DFT results

C-type yttrium(III) oxide, V_Y-H_i associate, charge -1, spin 1/2, on the Y site with 6 O at a mean 2.28 Å, about C1 symmetry by PBEsol on HSE06 geometries (remark: this charge is never the stable one) -> total spin population on the H atoms 0.00 electrons, total spin population on the O atoms 1.02 electrons, total spin population on the Y atoms -0.02 electrons
monoclinic HfO2 (P21/c), In on Hf's site next to interstitial H, charge +1, spin 1/2, about C1 symmetry by DD-PBE0 on HSE06 geometries -> total spin population on the H atoms 0.00 electrons, total spin population on the Hf atoms -0.03 electrons, total spin population on the In atoms 0.00 electrons, total spin population on the O atoms 1.03 electrons
diamond cubic silicon (Fd-3m, #227), Se_Si-H_i associate, charge 0, spin 1/2, about C3v symmetry by HSE06 hybrid DFT (remark: the cell is far too small for this state) -> total spin population on the H atoms 0.00 electrons, total spin population on the Se atoms 0.04 electrons, total spin population on the Si atoms 0.95 electrons